Simulation summary

Formula; System; Functional; Remark; Result
amorphous In-Ga-Zn oxide (In:Ga:Zn = 5:1:6); H on metal at interstitial H (charge -1); r²SCAN; "such values missed their lab check, which had only other elements; a learned potential made the glass; some sites include a lasting rearrangement of the glass; most sites probably have a lower form"; "size of the quadrupole coupling C_Q of ²H (mean over the 3 sites where it's bonded to 1 In and 2 Zn) 0.057 MHz; size of the quadrupole coupling C_Q of ²H (mean over the 6 sites where it's bonded to 2 Zn) 0.052 MHz"
amorphous InGaZnO4 of low density (5.24 g/cm³); "H on metal at an O vacancy holding one H (charge -1; with two electrons trapped on metals)"; HSE06 on r2SCAN geometries; "such values missed their lab check, which had only other elements; a learned potential made the glass; some sites may ionize in a larger cell; some sites include a lasting rearrangement of the glass; most sites are probably less stable than at charge +1"; "size of the quadrupole coupling C_Q of ²H (mean over 30 sites) 0.068 MHz; size of the quadrupole coupling C_Q of ²H (lowest of 30 sites) 0.041 MHz; size of the quadrupole coupling C_Q of ²H (highest of 30 sites) 0.098 MHz; scatter (1σ) of the size of the quadrupole coupling C_Q of ²H (over 30 sites) 0.015 MHz; size of the quadrupole coupling C_Q of ²H (mean over the 10 sites where it's bonded to 1 Ga and 1 Zn) 0.072 MHz"
non-crystalline In–Ga–Zn oxide with [In]:[Ga]:[Zn] = 2:1:2; H on metal at an O vacancy holding one H (charge +1); HSE06 on r2SCAN geometries; "such values missed their lab check, which had only other elements; a learned potential made the glass; some sites include a lasting rearrangement of the glass"; "size of the quadrupole coupling C_Q of ²H (mean over 21 sites) 0.063 MHz; size of the quadrupole coupling C_Q of ²H (lowest of 21 sites) 0.035 MHz; size of the quadrupole coupling C_Q of ²H (highest of 21 sites) 0.089 MHz; scatter (1σ) of the size of the quadrupole coupling C_Q of ²H (over 21 sites) 0.017 MHz; size of the quadrupole coupling C_Q of ²H (mean over the 4 sites where it's bonded to 1 Ga and 1 Zn) 0.076 MHz; size of the quadrupole coupling C_Q of ²H (mean over the 3 sites where it's bonded to 1 In and 1 Zn) 0.063 MHz"